At the r2SCAN+D3(BJ) level, Ga2TeSH2 [P1] shows a hole conductivity effective mass (directional harmonic mean) of 2.235 m_e and a frequency of the highest optical mode at Γ in the computed cell of 4349 cm^-1. According to r²SCAN, CaMg2Te3 [Cmcm] has a hole conductivity effective mass (directional harmonic mean) of 0.356 m_e. According to EV93, monoclinic cesium potassium zinc selenide (CsK3Zn2Se4) [Cm, no. 8] (remark: doubtful) has a hole conductivity effective mass (directional harmonic mean) of 1.824 m_e. At the PBEsol level, rhombohedral Li6As2O6SeS [R3, no. 146] shows a hole conductivity effective mass (directional harmonic mean) of 1.772 m_e. At the vdW-DF2 level, Li5Cl4F [R-3m] shows a hole conductivity effective mass (directional harmonic mean) of 1.607 m_e. According to r²SCAN, Na4Cu2PSb [Amm2] has a hole conductivity effective mass (directional harmonic mean) of 0.568 m_e. According to TASK, ZnGa2HfN4 [I-42m] (remark: doubtful) has a hole conductivity effective mass (directional harmonic mean) of 1.326 m_e. According to TM, orthorhombic rubidium gold chloride (Rb2AuCl) [Cmcm, no. 63] (remark: doubtful: the gap is so narrow that the bands may be inverted) has a hole conductivity effective mass (directional harmonic mean) of 0.712 m_e.